When GeCu2O4 in Fddd (+2% biaxial strain in the (110) plane) is calculated with GGA-PBEsol (remark: doubtful: it relaxed to a cell whose proportions differ from the given one's by over 8%), the volume is 11 Å³ per atom.
When KAgBiCl6 in C2 is calculated with PET-MAD-S 1.6 (machine-learned potential) (remark: without LO-TO splitting), the top optical phonon is 248 cm⁻¹.
We ran HSE on MoZn8 in I4/mmm (on the lattice of MoPd8) and found that its density of states within about 0.2 eV of the Fermi level is 0.325 states/eV per atom.
When La4Cu3Zn in P4/mmm (8 GPa) is calculated with HSE, the volume is 23 Å³ per atom.
We ran LDA on ScSbS3 in R3c and found that its energy of formation is -1.2 eV per atom.
When HfWGe2Si2 in P4mm is calculated with r²SCAN, the resistivity from phonons at 300 K (in the basal plane) is 16.93 μΩ cm, the resistivity from phonons at 300 K (along c) is 32.42 μΩ cm, the electron-phonon coupling constant λ is 0.444 and the electrons' mean free path at 300 K is 9.786 nm.
When TiTaC2 in P-3m1 is calculated with LDA, the density of states within about 0.4 eV of the Fermi level is 0.267 states/eV per atom.
When InGaAlVAs4 in Pm (+2.4% strain applied along the [100] axis) is calculated with r²SCAN, the lattice constant a is 7.197 Å, the lattice constant b is 4.075 Å, the lattice constant c is 7.136 Å, the density is 4.738 g/cm³, the mean distance to the nearest neighbour is 2.489 Å and the shortest distance from As to its first shell of neighbours is 2.447 Å.
When Au2CoSnS4 in I-42m is calculated with r²SCAN, the lowest optical phonon at the zone centre (negative if imaginary) is 19.29 cm⁻¹.
We ran PET-OMat-S (machine-learned potential) on Hg5SeTe4 in R3m and found that its bulk modulus is 33 GPa.
We ran OFR2 on MgMnPt2 in Pmmm (+1.5% strain applied along the [110] axis) and found that its net moment is 0.0 μB per atom.
When AuCd2AlSe4 in I-42m (constrained to the AgCd2AlSe4 lattice) is calculated with HSE, the theoretical smallest direct gap is 1.163 eV.
When V5Al in Cmmm (15 GPa) is calculated with rMS-RPBEl, the volume is 13 Å³ per atom.
We ran PET-MAD-S 1.6 (machine-learned potential) on Ti2VAu in P4_2/mmc (remark: without LO-TO splitting) and found that its top optical phonon is 316 cm⁻¹.
We ran PBEsol+DMFT on WVS3Se in P3m1 (+1% biaxial strain in the (0001) plane) and found that its theoretical band gap is 0.0 eV.
When ordered In0.5Al2.5N2Sb in R3 (constrained to the InAl5N4As2 lattice) is calculated with HSE, the theoretical smallest direct gap is 1.549 eV.